Calculated properties

DFT (r2SCAN) run on TaMo4Si [P42/mmc] finished: ρ = 10.63 g/cm3, energy above the convex hull of competing phases = 135 meV/atom, cohesive energy of the solid = 6.03 eV per atom, total density of states (TDOS) at EF = 0.68 per eV per atom
r2SCAN+rVV10 run on Cu2CdSnSe3S [Cm] finished: ρ = 5.58 g/cm3, energy above the convex hull of competing phases = 15 meV/atom, cohesive energy of the solid = 3.47 eV per atom